Computed values

Calculations on a neutral missing Zn atom (V(Zn)) (next to 4 Hf and 4 Zn) in HfPdZn2 (space group F-43m) (32-atom cell) with hybrid DFT (HSE06) yield an electronic density of states near the Fermi level (within about 0.4 eV) of 0.352 states/eV per atom.

With DFT (r2SCAN), we obtain for a neutral missing Ga atom (V(Ga)) in Mg3GaAlN4 (space group Cc) (36-atom cell) a largest local spin magnetic moment μ_spin of 0.398 μ_B.